| Crystal | System | Method | Remark | Result |
|---|---|---|---|---|
| a 6-atom Rh cluster on bare GaN(10-10) | lowest form found, unreacted with the surface | rev-vdW-DF2 | the same calculation in r2SCAN+rVV10 missed its lab check; a larger cell may hold a lower, longer shape; the flat form isn't level | binding energy per atom against isolated adatoms (positive if bound) 1.22 eV; energy to detach one atom as an isolated adatom 1.64 eV; energy per atom relative to the bulk metal 1.47 eV; binding energy per atom against free atoms (positive if bound) 4.64 eV; energy to split into adsorbed clusters of 4 and 2 atoms 1.70 eV; energy to split into adsorbed clusters of 3 and 3 atoms 1.74 eV |
| a 2-atom Ag cluster on Pt(111) | lowest form found, unreacted with the surface | GGA-PBEsol | the same calculation in r2SCAN+rVV10 missed its lab check | binding energy per atom against isolated adatoms (positive if bound) 0.04 eV; energy to detach one atom as an isolated adatom 0.08 eV; energy per atom relative to the bulk metal 0.16 eV; binding energy per atom against free atoms (positive if bound) 2.93 eV |
| Al4 cluster on W(110) | lowest form found, unreacted with the surface | GGA-PBEsol | the same calculation in r2SCAN+rVV10 missed its lab check | binding energy per atom against isolated adatoms (positive if bound) 0.34 eV; energy to detach one atom as an isolated adatom 0.56 eV; energy per atom relative to the bulk metal -0.77 eV; binding energy per atom against free atoms (positive if bound) 4.58 eV; energy to split into adsorbed clusters of 2 and 2 atoms 0.61 eV |
| a 5-atom Pt cluster on bare WC(0001), ending in W | lowest form found, unreacted with the surface | GGA-PBEsol | the same calculation in r2SCAN+rVV10 missed its lab check; a larger cell may hold a lower, longer shape | binding energy per atom against isolated adatoms (positive if bound) 0.12 eV; energy to detach one atom as an isolated adatom 0.15 eV; energy per atom relative to the bulk metal -0.68 eV; energy to split into adsorbed clusters of 3 and 2 atoms 0.27 eV |